First-principles data

At the AM05 level, orthorhombic SrZn$_3$ in Pmmn, no. 59 shows a density of states within about 0.4 eV of the Fermi level of 0.497 states/eV per atom.